Ag2In, (001)-cut slab, t_film ≈ 12 Å, surface ∥ parent {0001}_hex, Au replacing the outermost In by HSE06 hybrid DFT -> computed band gap 0.00 eV
TbAg2Si2 in I4/mmm, (100)-oriented surface, 4.1-Å-thick slab by HSE06 hybrid DFT -> density of states within about 0.2 eV of the Fermi level 0.208 states/eV per atom, spin polarisation near the Fermi level -0.99 %, largest spin moment on one atom 6.061 μB
Y2Ni2Sn, (010)-cut slab, thickness ≈ 11 Å, Au substituted for the outermost Ni by DFT (PBEsol) -> density of states within about 0.2 eV of the Fermi level 0.802 states/eV per atom
CuBS2 in I-42d, Pd substituting for Cu, 1 in 8 by r2SCAN meta-GGA -> substitution energy 1.09 eV